tetragonal Zr2PdSb3 (P-4m2, No. 115), 121Sb Mössbauer effect | r2SCAN | site-averaged isomer shift δIS (rel. to InSb) 0.61 mm/s
monoclinic Mo2AsS2 (P21/m, No. 11) | r2SCAN | nearest-neighbour Mo–S distance 2.34 angstrom | nearest-neighbour Mo–As distance 2.69 angstrom
tetragonal Ti5NbNi4 (P4/mmm, No. 123) | r2SCAN | spectral extent of optical hyperbolicity 0.00 eV | average interband contribution to Im(ε) in the 800–2500 nm range 51
monoclinic Rb2BaThO4 (P2/m, No. 10) | r2SCAN | per-atom electron population of the occupied Th(5f) states 0.7 | band center ε_5f − E_VBM of occupied Th states -1.01 eV | per-atom electron population of the occupied O(2p) states 5.1 | band center ε_2p − E_VBM of occupied O states -1.27 eV
tetragonal Mg2VCo5B2 (P4/mbm, No. 127) | r2SCAN | nearest-neighbour Co–B distance 2.04 angstrom | nearest-neighbour V–Co distance 2.41 angstrom | nearest-neighbour Mg–B distance 2.49 angstrom
triclinic C12H14O4S3 (P-1, No. 2) | r²SCAN+rVV10 shifted to the HSE06 gap | RI at 589 nm (vibration direction 24° from a) 1.63 | index of refraction at 589 nm for light polarized 23° from the c-axis 1.93 | principal refractive index at 589 nm (25° from b) 2.06
hexagonal CuTaS2 (P63mc, No. 186) | r2SCAN | K0 135 GPa
Li2FeGeO4 (Pmn21) | r²SCAN+U | calculated minimum direct band gap 2.17 eV
monoclinic TaWTeSe3 (Pm, No. 6) | HSE06 | calculated band gap Eg 0.47 eV
Ni3Ir (P63/mmc), 193Ir Mössbauer spectrum | r2SCAN | isomer shift at Ir nuclei with respect to a metallic Ir absorber 0.60 mm/s
triclinic K2Co(SeO4)2·2H2O (P-1, No. 2) | r²SCAN+U | elastic stiffness C45 2.0 GPa | elastic stiffness C46 1.6 GPa | elastic stiffness C56 6.3 GPa
tetragonal TiV2W (P4/mmm, No. 123) | r2SCAN | absolute value of the spin moment μS at the Ti site (SOC included) 0.54 μB | absolute value of the spin moment μS at the V site (SOC included) 0.88 μB | absolute value of the spin moment μS at the W site (SOC included) 0.27 μB | total spin magnetization with SOC 2.45 μB per formula unit
monoclinic Na2In2GeS6 (Cc, No. 9) | r²SCAN+rVV10 | per-atom electron population of the occupied In(5s) states 0.9 | band center ε_5s − E_VBM of occupied In states -5.68 eV | per-atom electron population of the occupied In(5p) states 1.5 | per-atom electron population of the occupied Ge(4s) states 1.2 | band center ε_4s − E_VBM of occupied Ge states -9.41 eV | per-atom electron population of the occupied Ge(4p) states 2.2
monoclinic NaPuO(PO4) (C2/c, No. 15) | r2SCAN | magnetization M 0.50 Bohr magnetons per atom
monoclinic Sr2NpMoO6 (P21/c, No. 14) | r²SCAN+U | m(Np) 1.99 μB | m(Mo) 1.67 μB
rhombohedral K4Ce3S8 (R-3m, No. 166) | r²SCAN+rVV10 | formation energy per atom -1.80 eV per atom